{"formula": "orthorhombic OsNdB₄", "sg": "Pbam", "case": "(010) face", "xc": "r2SCAN meta-GGA", "work function [eV]": 3.83}
{"formula": "L21 MnCo₂Si", "case": "double counting: fixed, kelvin: 600", "xc": "r2SCAN+DMFT at 600 K with a fixed double counting, paramagnetic", "E_g (DMFT, paramagnetic) [eV]": 0.0, "largest persistent on-site moment along one axis in the paramagnetic DMFT solution [Bohr magnetons]": 3.23, "largest DMFT instantaneous on-site magnetic moment (z component) [Bohr magnetons]": 3.45, "observed": "MnCo2Si (full-Heusler, Fm-3m): band gap = 0 eV (metallic, no gap)"}
{"formula": "hexagonal Fe₃Mn₃Zr₄Si₂", "sg": "P-6m2", "xc": "r2SCAN meta-GGA", "ΔH_f [eV/atom]": -0.42}
{"formula": "monoclinic Ni₈C", "sg": "C2/m", "xc": "DFT (PBEsol)", "shear modulus G [GPa]": 67, "E-modulus [GPa]": 184}